Calculated properties

[PET-OMat-S (machine-learned potential)] Zr2Y2N3 in C2/m, #12, (0 0 1) slab, 16.6 Å thick film: surface energy = 1.26 J/m2
[DFT (r2SCAN)] PbCdSe2 in P63mc, (10-10) surface, 7.3 Å film: ionization energy = 5.51 eV
[DFT (r2SCAN)] Pt2Co in Cmcm, #63, (0 0 1) slab, 5.7 Å thick film (remark: doubtful: it includes the strain energy of another functional's geometry): surface energy = 2.15 J/m2
[hybrid DFT (HSE06)] NiNb4P in P4/mcc, #124: density of states within about 0.4 eV of the Fermi level = 0.615 states/eV per atom